DFT results

Formula  Case  Method  Remark  out-of-plane IR intensity per cell [km/mol]
amorphous SiO2 with 4.1 Si-CH3 per nm²  band of the antisymmetric deformation of CH3 bonded to Si (12 modes per cell), 1.5 nm² cell  PBEsol  not checked against measurements; one small patch, and a learned potential made the glass  9.8
(110)-oriented silicon with hydrogen surface termination outside the reaction site  band of the bend of SiH bonded to Ge and two Si (2 modes per cell) at the reacting site before the step Cl* + H* → HCl(g) (at two bonded surface atoms (Si-Cl and Ge-H)), cell area 1.3 nm²  PBEsol  not checked against measurements  1.1